First-principles data

| Compound | System | Theory | Remark | Result |
|---|---|---|---|---|
| bare Al(111) surface | ordered monolayer of the sulfonic acid C8H18O3S (R-SO3H → RSO3* + ½ H2, R = octyl) | BEEF-vdW on rev-vdW-DF2 geometries | this kind of calculation missed its lab check | surface coverage that minimizes the energy per molecule (out of 3.63, 4.15 and 4.84) 3.63 molecules/nm² |
| bare Mo(110) surface | ordered monolayer of the carboxylic acid C12H22O2 (R-COOH → RCOO* + ½ H2, R = undec-10-enyl) | rev-vdW-DF2 | this kind of calculation missed its lab check; at one density or more, a carboxylate has bent over, and binds through its carbon too | surface coverage that minimizes the energy per molecule (out of 3.58, 4.09 and 4.77) 3.58 molecules/nm² |
| Si(111), with one OH on each top Si atom | ordered monolayer of the silanetriol C4H12O3Si (O-H* + R-Si(OH)3 → O-Si(OH)2R* + H2O, R = butyl) | r2SCAN+rVV10 on rev-vdW-DF2 geometries | this kind of calculation missed its lab check; the silanes aren't cross-linked | coverage Γ with the lowest energy per adsorbed molecule (3.13 or 3.91) 3.13 molecules/nm² |
| bare Ir(111) surface | ordered monolayer of the phosphonic acid C12H27O3P (R-PO(OH)2 → RPO3* + H2, R = dodecyl) | rev-vdW-DF2 | this kind of calculation missed its lab check | surface coverage that minimizes the energy per molecule (out of 3.93, 4.49 and 5.24) 4.49 molecules/nm² |
| clean AlN(10-10) surface | ordered monolayer of the carboxylic acid C13H10O2 (R-COOH → RCOO* + H*, R = biphenyl-4-yl, H* on a surface anion) | rev-vdW-DF2 | this kind of calculation missed its lab check | surface coverage that minimizes the energy per molecule (out of 2.59, 3.24 and 4.32) 3.24 molecules/nm² |
| clean NiAl(110) surface | ordered monolayer of the thiol C2H6S (R-SH → RS* + ½ H2, R = ethyl) | rev-vdW-DF2 | this kind of calculation missed its lab check | coverage Γ with the lowest energy per adsorbed molecule (3.46 or 4.33) 3.46 molecules/nm² |
| clean GaN(10-10) surface | ordered monolayer of the carboxylic acid C7H6O2 (R-COOH → RCOO* + H*, R = phenyl, H* on a surface anion) | BEEF-vdW on rev-vdW-DF2 geometries | this kind of calculation missed its lab check | surface coverage that minimizes the energy per molecule (out of 2.43, 3.04 and 4.06) 3.04 molecules/nm² |
| bare Ni(111) surface | ordered monolayer of the phosphonic acid C18H39O3P (R-PO(OH)2 → RPO3H* + ½ H2, R = octadecyl) | rev-vdW-DF2 | this kind of calculation missed its lab check | surface coverage that minimizes the energy per molecule (out of 3.21, 3.85 and 4.81) 3.21 molecules/nm² |
| bare α-Al2O3(1-102) | ordered monolayer of the sulfonic acid C6H6O3S (R-SO3H → RSO3* + H*, R = phenyl, H* on a surface anion) | r2SCAN+rVV10 on rev-vdW-DF2 geometries | this kind of calculation missed its lab check | coverage Γ with the lowest energy per adsorbed molecule (2.74 or 4.11) 4.11 molecules/nm² |
| bare RuO2(110) | ordered monolayer of the amine C6H7N (R-NH2 → RNH2*, R = phenyl) | optB88-vdW on rev-vdW-DF2 geometries | this kind of calculation missed its lab check; r2SCAN+rVV10's magnetism here may be an artefact; at one density or more, without spin, though the layer may be magnetic | surface coverage that minimizes the energy per molecule (out of 2.55, 3.4 and 5.1) 2.55 molecules/nm² |
| bare Au(111) surface | ordered monolayer of the carboxylic acid C12H24O3 (R-COOH → RCOO* + ½ H2, R = 11-hydroxyundecyl) | rev-vdW-DF2 | this kind of calculation missed its lab check; without the herringbone reconstruction | surface coverage that minimizes the energy per molecule (out of 3.92, 4.58 and 5.49) 5.49 molecules/nm² |
| unmodified ZrO2(001) in the monoclinic phase | ordered monolayer of the sulfonic acid C4H10O3S (R-SO3H → RSO3* + H*, R = butyl, H* on a surface anion) | r2SCAN+rVV10 on rev-vdW-DF2 geometries | this kind of calculation missed its lab check; at one density or more, includes a rearrangement of the surface | coverage Γ with the lowest energy per adsorbed molecule (2.48 or 3.73) 2.48 molecules/nm² |
| bare Pt(111) surface | ordered monolayer of the amine C12H27N (R-NH2 → RNH2*, R = dodecyl) | r2SCAN+rVV10 on rev-vdW-DF2 geometries | this kind of calculation missed its lab check | surface coverage that minimizes the energy per molecule (out of 3.75, 4.28 and 5) 3.75 molecules/nm² |
| clean wurtzite ZnO(10-10) slab | ordered monolayer of the phosphonic acid C12H24F3O3P (R-PO(OH)2 → RPO3H* + H*, R = 12,12,12-trifluorododecyl, H* on a surface anion) | r2SCAN+rVV10 on rev-vdW-DF2 geometries | this kind of calculation missed its lab check; at one density or more, protons moved, so the layer isn't quite the equation's product | surface coverage that minimizes the energy per molecule (out of 2.39, 2.98 and 3.98) 2.98 molecules/nm² |